Computed values

Na5InCl8 (space group Cmmm)
functional: hybrid DFT (HSE06)
computed minimum direct band gap: 5.27 eV

cubic MoCs₂I₆ (space group Fm3̄m)
functional: r2SCAN+rVV10
formation energy per atom: -1.00 eV per atom

cubic TiNi₄GeO₈ (space group F4̄3m)
functional: hybrid DFT (HSE06)
computed minimum direct band gap: 4.24 eV
density ρ: 5.65 g/cm^3
formation energy with respect to competing phases: 1 meV atom⁻¹

orthorhombic SnZnSbP (space group I2₁2₁2₁), (101) surface
functional: r2SCAN+rVV10
remark: may be polar
surface energy: 0.74 J m⁻²

rhombohedral CsSbO₃ (space group R3̄)
functional: r2SCAN+rVV10
computed energy gap: 3.34 eV

tetragonal SnCdCs₂Te₄ (space group I4̄2m)
functional: G₀W₀@r2SCAN
lowest direct r2SCAN+G0W0 bandgap: 2.57 eV
difference between the direct and fundamental band gaps (G0W0 from r2SCAN): 0.47 eV

orthorhombic Rh₂SrH₇ (space group Cmmm)
functional: DFT (r2SCAN)
magnetization M: 0.00 μ_B/atom

CdZrF6 (space group Fm-3m), (100) surface
functional: DFT (r2SCAN)
ionization energy: 9.96 eV